First-principles data

1. Rb6Tl3AsP2 (No. 5): GGA-PBEsol atomic volume 38 Å³/atom
2. CaNi2In2 (No. 12): r²SCAN atomic volume 20 Å³/atom
3. K2AgAuC4 (Pmmm): r²SCAN atomic volume 25 Å³/atom
4. BaIrSbF (No. 129): r²SCAN atomic volume 23 Å³/atom
5. TiMo3 (No. 65): PET-MAD-S 1.6 (machine-learned potential) atomic volume 16 Å³/atom
6. Hf3TiCr2Si4 (No. 38): SevenNet-0 (machine-learned potential) atomic volume 16 Å³/atom
7. BaIrSnGe (No. 129): GGA-PBEsol atomic volume 26 Å³/atom
8. Be2Ge2PSbAs2 (C2): LDA atomic volume 20 Å³/atom
9. ScInAl2N4 (No. 156): r²SCAN atomic volume 13 Å³/atom
10. BaSrMgS2Br2 (No. 63): GGA-PBEsol atomic volume 27 Å³/atom
11. Pt5CdSi (No. 123): GGA-PBEsol atomic volume 16 Å³/atom
12. NiPd7B4 (No. 8): GGA-PBEsol atomic volume 12 Å³/atom
13. Sr3Ca3Sn10 (No. 5): r²SCAN atomic volume 30 Å³/atom
14. FeCo8 (No. 139): PET-OMat-S (machine-learned potential) atomic volume 11 Å³/atom
15. SnGeSiO6 (No. 149): HSE atomic volume 10 Å³/atom
16. Cr3N (No. 182): r²SCAN atomic volume 10 Å³/atom
17. ScAg2InO4 (No. 164): r²SCAN atomic volume 14 Å³/atom
18. Fe3Co2Pt (No. 164): r²SCAN atomic volume 12 Å³/atom
19. Mn2FePd3Ni3 (No. 155): GGA-PBEsol (remark: not the ground state) atomic volume 13 Å³/atom
20. Nb2Fe (No. 140): PET-OMat-S (machine-learned potential) atomic volume 16 Å³/atom
21. Na5HCl2F2 (No. 12): SevenNet-0+D3(BJ) (machine-learned potential) atomic volume 16 Å³/atom
22. BeAg2SnTe4 (No. 82): BEEF-vdW atomic volume 32 Å³/atom
23. TiMo2W3PtAl (No. 1): MACE-MPA-0 (machine-learned potential) atomic volume 16 Å³/atom
24. ScNi4Au (No. 216): HSE atomic volume 13 Å³/atom